DFT results

We ran LAK on BaIrGe3 [I4mm] (r2SCAN-optimized geometry) and found that its average Fermi velocity is 6.61 ×10⁵ m/s.